When PtCoO2 in R-3m (delafossite structure, in shear on (0001) along [0-110], other stresses relaxed) is calculated with r2SCAN meta-GGA (remark: run without spin, though a magnetic state lies lower at the highest stress), the relative change in shear-plane spacing at 1.4% shear strain is 0.0 %, the relative change in shear-plane spacing at 3.5% shear strain is 0.0 %, the relative change in shear-plane spacing at 7% shear strain is -0.2 %, the relative change in shear-plane spacing at 10.5% shear strain is -0.3 %, the relative change in shear-plane spacing at 14% shear strain is -0.6 % and the relative change in shear-plane spacing at 17.5% shear strain is -0.9 %.
When AuSn in P63/mmc (NiAs-type structure, in shear on (10-10) along [-12-10], other stresses relaxed) is calculated with r2SCAN meta-GGA (remark: past the first instability in r2SCAN), the relative change in shear-plane spacing at 31.5% shear strain is -0.7 %, the relative change in shear-plane spacing at 33.2% shear strain is 0.1 % and the relative change in shear-plane spacing at 35% shear strain is 1.5 %.
When an ordered alloy with N on 1 of 16 Si sites in Si in Fd-3m (neutral Si15N cell of symmetry R3m, in shear on (111) along [11-2], other stresses relaxed) is calculated with r2SCAN meta-GGA (remark: the cell distorts with no load, and only one orientation of that was followed), the relative change in shear-plane spacing at 15.8% shear strain is 0.0 % and the relative change in shear-plane spacing at 16.2% shear strain is 0.0 %.
When InAs in F-43m (under a constant hydrostatic tension of 2 GPa, in shear on (111) along [11-2], other stresses relaxed, stress and strain counted from the hydrostatic state) is calculated with r2SCAN meta-GGA, the relative change in shear-plane spacing at 1.4% shear strain is 0.0 %, the relative change in shear-plane spacing at 3.5% shear strain is 0.0 %, the relative change in shear-plane spacing at 7% shear strain is 0.0 %, the relative change in shear-plane spacing at 10.5% shear strain is 0.0 %, the relative change in shear-plane spacing at 14% shear strain is 0.0 % and the relative change in shear-plane spacing at 17.5% shear strain is 0.0 %.
When cubic ScAl3 in #221 (L12 structure, in shear on (110) along [1-10], other stresses relaxed) is calculated with r2SCAN meta-GGA, the relative change in shear-plane spacing at 19.2% shear strain is 1.2 % and the relative change in shear-plane spacing at 21% shear strain is 1.3 %.
We ran r2SCAN meta-GGA on cubic BP in #216 (in shear on (111) along [11-2], other stresses relaxed) and found that its relative change in shear-plane spacing at 21% shear strain is 0.9 %, its relative change in shear-plane spacing at 24.5% shear strain is 1.0 %, its relative change in shear-plane spacing at 28% shear strain is 1.1 %, its relative change in shear-plane spacing at 31.5% shear strain is 1.2 %, its relative change in shear-plane spacing at 35% shear strain is 1.3 % and its relative change in shear-plane spacing at 38.5% shear strain is 1.3 %.
When cubic W in #223 (A15 structure, in shear on (001) along [110], other stresses relaxed) is calculated with r2SCAN meta-GGA (remark: the structure may change to another form before the highest stress; past the first instability in r2SCAN), the relative change in shear-plane spacing at 45.5% shear strain is 1.5 %.
We ran r2SCAN meta-GGA on TaAl3 in I4/mmm (D022 structure, under a constant hydrostatic pressure of 8 GPa, in shear on (001) along [010], other stresses relaxed, stress and strain counted from the hydrostatic state) and found that its relative change in shear-plane spacing at 21% shear strain is 3.6 %.